{"formula": "monoclinic HfO2", "sg": "P2_1/c, #14", "case": "F_O–In_Hf pair, in its lowest form at each charge", "xc": "DD-r2SCAN", "remark": "not checked against measurements", "defect relaxation volume in charge state +1 at EF = E_VBM [Å^3]": 2.9, "relaxation volume for q = +1, EF at the CBM [Å^3]": 4.2}
{"formula": "diamond cubic Si", "sg": "Fd-3m", "case": "Pt on Si's site next to Sn on Si's site, in its lowest form at each charge", "xc": "DFT (r2SCAN)", "remark": "the spin is unsure", "relaxation volume in charge state 0 [Å^3]": 9.5, "lower bound over defect orientations of the formation energy change per unit tensile biaxial strain in the (001) plane, defect charge 0 [meV/%]": -152, "biaxial strain coefficient of the defect formation energy ((001) plane, tensile positive), highest value over all orientations, charge state 0 [meV/%]": -34, "rate of change of the formation energy with uniaxial-stress tensile strain along [110], q = 0, lowest value over orientations [meV/%]": -163, "dE_f/dε for uniaxial stress ∥ [110] (ε > 0 in tension, q = 0, max. over orientations) [meV/%]": 21}
{"formula": "tetragonal rutile tin dioxide", "case": "rhenium atom occupying a tin lattice site, lowest formation energy configuration for each q", "xc": "hybrid DFT (HSE06)", "remark": "not checked against measurements", "defect relaxation volume in charge state +2 at EF = E_VBM [Å^3]": -4.9, "relaxation volume for q = +2, EF at the CBM [Å^3]": 12.7}